Computed values

OFR2 gives a neutral Y-on-Al antisite defect in YSc4AlN6 (P3m1) (48-atom cell, chemical potentials of the pure elements) (remark: doubtful: it includes the strain energy of another functional's geometry) a defect formation energy of -0.6 eV. PBEsol gives a neutral Pt vacancy in Co2PtTe4 (Fd-3m) (28-atom cell, from the pure elements) a defect formation energy of 0.6 eV. MACE-MPA-0 (machine-learned potential) gives the neutral Cu vacancy (site 1 of 4) in Cu9Al2Ge (P4/mmm) (48-atom cell, chemical potentials of the pure elements) a defect formation energy of 0.4 eV. PET-OMAD-S (machine-learned potential) gives a neutral Y-on-Sc antisite defect (site 3 of 4) in YSc2GaN4 (R3m) (48-atom cell, chemical potentials of the pure elements) a defect formation energy of 0.5 eV. MS-PBEl gives a neutral Ga vacancy (site 2 of 2) in MgGa2SnN4 (Pm) (32-atom cell, from the pure elements) (remark: doubtful: it includes the strain energy of another functional's geometry) a defect formation energy of 6.2 eV. SevenNet-l3i5 (machine-learned potential) gives the neutral O vacancy (next to 1 Mg and 5 Zn) in MgZn3O4 (Cmmm) (32-atom cell, chemical potentials of the pure elements) a defect formation energy of 4.3 eV. PBEsol gives the neutral Si vacancy (site 1 of 3) in PtNi2Si3 (R3m) (24-atom cell, chemical potentials of the pure elements) a defect formation energy of 2.5 eV. PBEsol predicts that the neutral I vacancy (next to 1 Ge) in Cs2GeI4 (I4/mmm) (35-atom cell, chemical potentials of the pure elements) (remark: doubtful) has a defect formation energy of 2.1 eV.